When Ta3Nb2Rh (P4/mmm) is calculated with r²SCAN, the electron-phonon resistivity at 300 K is 21.2 micro-ohm cm.

When Sc2PbSnO6 (No. 146) is calculated with LAK (remark: doubtful: it includes the strain energy of another functional's geometry), the formation enthalpy is -2.76 eV atom⁻¹.

We ran r²SCAN on CrN (P63mc) (on the lattice of MoN) (remark: doubtful) and found that its lowest zone-center optical phonon frequency (negative if imaginary) is 88.04 cm^-1.

When Pb2TaO4 (No. 139) (pressure: 2 GPa) is calculated with PBEsol, the lowest zone-center optical phonon frequency (negative if imaginary) is 22.08 cm^-1.

We ran r²SCAN on CoPbF6 (No. 148) and found that its incompressibility is 26 GPa.

We ran HSE06 on YCuOSe (No. 129) (pressure: 5 GPa) and found that its calculated lowest direct band-gap energy E_dir is 2.685 eV. When YCuOSe (tetragonal, P4/nmm) at ambient pressure is measured, the optical gap is 2.58 eV (powder, direct, diffuse reflection).

We ran r²SCAN on Cu2MgTiS2Se2 (No. 42) and found that its electron effective mass is 0.79 m₀.

When InSBr (No. 12) is calculated with BEEF-vdW, the mean atomic volume is 32.2 Å^3/atom.